compound & case & functional & remark & most stable charge state from the VBM to the CBM of 4H-SiC [e] \\
\hline
C on Si's site near the interface of nitrided SiO2 on the polar faces of 4H-SiC & 6.4 Å into the 4H-SiC from interface 2, the C face, (000-1), of 4H-SiC against nitrided SiO2, at a site bonded to 4 C & HISS & one site in one model; shallow levels aren't counted & 0.00 \\